Calculated properties

We ran HSE on a Cd-on-Ga substitution (Cd_Ga) (5-fold site) in Ba2Zn4Ga3Ge (C222, #21) (1 in 9) (remark: doubtful) and found that its substitutional energy is 0.4 eV.
We ran PET-MAD-S 1.6 (machine-learned potential) on Cs2BiF6 (111) (Fm-3m, #225) (16.1 Å film) and found that its γ_surf is 0.1 J m⁻².
When beta′-molybdic oxide (P2_1/c, #14) is calculated with PBEsol0, the calculated width of the largest electronic gap close to E_F is 3.403 eV and the calculated energy gap between occupied and unoccupied states is 3.403 eV. Experiment gives MoO3 (α) a band gap of 3.0 eV (approximate, reported values vary from 2.7 to 3.2 eV).
When Cd5Hg3Te8 (P-4, #81) is calculated with HSEsol, the C13 is 38.54 GPa, the C33 is 57.75 GPa, the C44 is 22.67 GPa and the Hill-averaged Poisson ratio is 0.340.
When Cd4Zn2SeS3Te2 (Cm) is calculated with HSE (remark: doubtful: it includes the strain energy of another functional's geometry), the enthalpy of mixing ΔH_mix from the P3m1 end members Cd2ZnS2Te and Cd2ZnSe2Te is 8.642 meV per atom.
When SnCoGe (110) (F-43m, #216) (18.7 Å film) is calculated with GGA-PBEsol (remark: doubtful: the k-mesh, or the interpolation on it, may be too coarse), the D(E) averaged from about 0.2 eV below to about 0.2 eV above E_F is 0.604 states/eV per atom.
We ran GGA-PBEsol on a neutral vacancy on the vanadium sublattice (v_V) (8-fold site) in V6Mo5Ir (Immm, #71) (24-atom cell) and found that its D(E) averaged from about 0.4 eV below to about 0.4 eV above E_F is 0.753 states/eV per atom.
When a neutral vacancy on the S sublattice (V_S) (site 3 of 5) in Hf4TiS10 (P-3m1, #164) (45-atom cell) is calculated with r2SCAN+D3(BJ), the calculated energy gap between occupied and unoccupied states is 0.000 eV.
We ran rev-vdW-DF2 on Ta4Te3S5 (Pm, #6) and found that its theoretical density is 7.894 g/cm3, its mean distance to the closest neighbouring atom is 2.541 Å, its unit-cell parameter a is 5.947 Å, its lattice parameter b is 3.439 Å, its unit cell dimension c is 13.32 Å and its lattice parameter β (conventional cell) is 102.0 deg.
When Ti3ZnCN (P-3m1) is calculated with HISS, the D(E) averaged from about 0.4 eV below to about 0.4 eV above E_F is 0.294 states/eV per atom.
We ran r2SCAN+rVV10 on Rh3Ni2CuAl6 (C2/m, #12) and found that its atomic volume is 13 Å^3/atom.
We ran r²SCAN on neutral Y on the In site (Y_In) (site 1 of 3) in Y2Sc3In3N8 (P-4m2, #115) (32-atom cell, from the pure elements) and found that its formation energy E_f is -4.2 eV.
We ran HSE on the (110) surface of MgSc3Ir2 (P4/mmm) (8.8 Å film) and found that its electron work function is 3.7 eV.
When neutral Au on the In site (Au_In) (site 2 of 2) in Pd15AuIn4 (P4/mmm, #123) (40-atom cell) is calculated with r²SCAN, the mean outward relaxation of the nearest neighbours around the defect is -0.002 Å and the largest atomic shift in the host crystal is 0.017 Å.
We ran r2SCAN+rVV10 on FePd3Cu (100) (Cmcm, #63) (5.8 Å film) and found that its D(E) averaged from about 0.2 eV below to about 0.2 eV above E_F is 0.584 states/eV per atom, its near-E_F spin polarization is -65.91 % and its highest spin magnetic moment among all atomic sites is 3.612 Bohr magnetons.
When FeOsIn6 (Pmn2_1, #31) is calculated with r²SCAN, the atomic volume is 22 Å^3/atom.
We ran r²SCAN on a Cd-on-Au substitution (Cd_Au) (next to 3 In and 6 Lu) in LuAuIn (P31m, #157) (1 in 9) and found that its unit-cell parameter a is 7.701 Å, its unit cell dimension c is 3.850 Å, its average distance from the impurity site to the 9 nearest atoms is 3.042 Å and its change in average atomic volume is 0.845 %.
When a neutral O vacancy (4-fold site) in Sr3Sc2Cu2O5Se2 (I4/mmm) (28-atom cell, from the pure elements) is calculated with vdW-DF (remark: doubtful: it includes the strain energy of another functional's geometry), the formation energy E_f is 6.9 eV.
When a neutral Zn vacancy in Sc5Pd4Zn (P4/mmm) (40-atom cell, from the pure elements) is calculated with r2SCAN+SOC (remark: doubtful: it includes the strain energy of another functional's geometry), the formation energy E_f is 1.5 eV.
We ran BLYP on the neutral B interstitial (B_i) in YFeIn5 (P4/mmm, #123) (28-atom cell, from the pure elements) (remark: doubtful: it includes the strain energy of another functional's geometry) and found that its formation energy E_f is 2.0 eV.
We ran r²SCAN on HfRhCuZn (110) (F-43m, #216) (8.7 Å film) and found that its mean distance to the closest neighbouring atom is 2.510 Å, its z_max − z_min of the slab's atomic positions is 7.389 Å and its shortest interatomic distance is 2.403 Å.
When the (100) surface of Cs2SnBrI3 (Immm) (11.5 Å film) is calculated with r2SCAN+D3(BJ), the IP is 4.6 eV.
We ran r²SCAN on a Mg-on-Ti substitution (Mg_Ti) in Ti4Ir7Si6 (Im-3m, #229) (1 in 8) and found that its D(E) averaged from about 0.4 eV below to about 0.4 eV above E_F is 0.296 states/eV per atom.
When a N-on-O substitution (N_O) in molybdenum(VI) tetrachloride oxide (I4, #79) (1 in 4) is calculated with HSE06+D3(BJ), the cell spin magnetic moment is 1 Bohr magnetons and the highest spin magnetic moment among all atomic sites is 0.275 Bohr magnetons.
When Zr substituting for Sc in Sc2RuNi (Fm-3m) (1 in 16) is calculated with HSE, the D(E) averaged from about 0.4 eV below to about 0.4 eV above E_F is 0.363 states/eV per atom.
When BaSrGe2 (010) (Pmc2_1, #26) (18.8 Å film) is calculated with HSE, the calculated E_gap is 0.0 eV.
When a Sb-on-Te substitution (Sb_Te) (site 3 of 3) in Mo2V2S5Te3 (Cm, #8) (1 in 6) is calculated with r2SCAN+D3(BJ)-ATM, the D(E) averaged from about 0.4 eV below to about 0.4 eV above E_F is 0.473 states/eV per atom.
When the (10-11) surface of KNbO3 (R-3) (9.1 Å film) is calculated with MS0, the IP is 6.0 eV.
We ran r²SCAN on a neutral vacancy on the Fe sublattice (V_Fe) in EuFe2P2 (I4/mmm, #139) (25-atom cell) (remark: doubtful) and found that its D(E) averaged from about 0.4 eV below to about 0.4 eV above E_F is 1.131 states/eV per atom, its near-E_F spin polarization is 58.00 %, its cell spin magnetic moment is 34.41 Bohr magnetons and its highest spin magnetic moment among all atomic sites is 6.409 Bohr magnetons.
When Pb4Se3Te (P21/m) is calculated with HSE, the calculated minimum vertical band gap is 0.885 eV.
We ran MACE-MPA-0 (machine-learned potential) on Nb2IrCo3 (P63/mmc) and found that its C44 is 67.76 GPa, its Hill-averaged Poisson ratio is 0.344, its aggregate compressional wave velocity V_P is 5.505 km s⁻¹, its polycrystalline shear wave velocity is 2.682 km s⁻¹ and its θ_D from the mean sound velocity is 376.0 K.
We ran DFT-LDA on Ti4SiC2As (11-20) (P-6m2, #187) (4.6 Å film) (remark: doubtful: it includes the strain energy of another functional's geometry) and found that its γ_surf is 2.7 J m⁻².